DFT results

Formula  Theory  Remark  Result
single gold adatom at an A-type step, with its square microfacet, on Zr(0001)  transition-state theory on RPBE with PBEsol's prefactor  the same calculation in r2SCAN+rVV10 missed its lab check on barriers; the program warned about an electronic state; the slab's magnetism may be an artefact; the prefactor is assumed, and may be tenfold off  rate per path of descending the step by exchange (25 °C) 3900 s⁻¹; rate per path of descending the step by exchange (100 °C) 200000 s⁻¹; rate per path of descending the step by exchange (250 °C) 1.8e+07 s⁻¹; rate per path of descending the step by exchange (400 °C) 2.2e+08 s⁻¹
single nickel adatom at an A-type step, with its square microfacet, on Ag(111)  transition-state theory on PBEsol with r2SCAN+rVV10's prefactor  the same calculation in r2SCAN+rVV10 missed its lab check on barriers; functionals disagree on its spin; the prefactor is assumed, and may be tenfold off  rate per path of descending the step by exchange (25 °C) 6.5e+08 s⁻¹; rate per path of descending the step by exchange (100 °C) 3.3e+09 s⁻¹; rate per path of descending the step by exchange (250 °C) 2.1e+10 s⁻¹; rate per path of descending the step by exchange (400 °C) 5.8e+10 s⁻¹
a single Os adatom at a B step (with a triangular microfacet) of Os(0001)  transition-state theory on r2SCAN+rVV10  this method missed its lab check on barriers; the prefactor is assumed, and may be tenfold off  rate per path of descending the step by exchange (25 °C) 0.066 s⁻¹; rate per path of descending the step by exchange (100 °C) 38 s⁻¹; rate per path of descending the step by exchange (250 °C) 54000 s⁻¹; rate per path of descending the step by exchange (400 °C) 3e+06 s⁻¹
single Pt adatom at a triangular-microfacet step edge (B step) on the (111) face of Al  transition-state theory on RPBE with r2SCAN+rVV10's prefactor  the same calculation in r2SCAN+rVV10 missed its lab check on barriers; the adatom is metastable, as it's lower once it enters or rearranges the surface; the prefactor is assumed, and may be tenfold off  rate per path of descending the step by exchange (25 °C) 1e+11 s⁻¹
a single Ag adatom at a B step (with a triangular microfacet) of Pd(111)  transition-state theory on r2SCAN+rVV10 with PBEsol's prefactor  this method missed its lab check on barriers; the slab's magnetism may be an artefact; the prefactor is assumed, and may be tenfold off  rate per path of descending the step by exchange (25 °C) 180000 s⁻¹; rate per path of descending the step by exchange (100 °C) 4.3e+06 s⁻¹; rate per path of descending the step by exchange (250 °C) 1.6e+08 s⁻¹; rate per path of descending the step by exchange (400 °C) 1.2e+09 s⁻¹
single Mn adatom at a triangular-microfacet step edge (B step) on the (111) face of Ir  transition-state theory on RPBE with r2SCAN+rVV10's prefactor  the same calculation in r2SCAN+rVV10 missed its lab check on barriers; the prefactor is assumed, and may be tenfold off  rate per path of descending the step by exchange (25 °C) 0.0015 s⁻¹; rate per path of descending the step by exchange (100 °C) 1.7 s⁻¹; rate per path of descending the step by exchange (250 °C) 5200 s⁻¹; rate per path of descending the step by exchange (400 °C) 440000 s⁻¹
single tin adatom at an A-type step, with its square microfacet, on Ni(111)  transition-state theory on RPBE  the same calculation in r2SCAN+rVV10 missed its lab check on barriers; the prefactor is assumed, and may be tenfold off  rate per path of descending the step by exchange (25 °C) 2500 s⁻¹; rate per path of descending the step by exchange (100 °C) 140000 s⁻¹; rate per path of descending the step by exchange (250 °C) 1.3e+07 s⁻¹; rate per path of descending the step by exchange (400 °C) 1.7e+08 s⁻¹
single bismuth adatom at an A-type step, with its square microfacet, on Cu(111)  transition-state theory on PBEsol with r2SCAN+rVV10's prefactor  the same calculation in r2SCAN+rVV10 missed its lab check on barriers; the prefactor is assumed, and may be tenfold off  rate per path of descending the step by exchange (25 °C) 1.1e+08 s⁻¹; rate per path of descending the step by exchange (100 °C) 6.9e+08 s⁻¹; rate per path of descending the step by exchange (250 °C) 5.7e+09 s⁻¹; rate per path of descending the step by exchange (400 °C) 1.8e+10 s⁻¹
a single Mg adatom at a B step (with a triangular microfacet) of Rh(111)  transition-state theory on PBEsol  the same calculation in r2SCAN+rVV10 missed its lab check on barriers; the prefactor is assumed, and may be tenfold off  rate per path of descending the step by exchange (25 °C) 0.053 s⁻¹; rate per path of descending the step by exchange (100 °C) 30 s⁻¹; rate per path of descending the step by exchange (250 °C) 41000 s⁻¹; rate per path of descending the step by exchange (400 °C) 2.2e+06 s⁻¹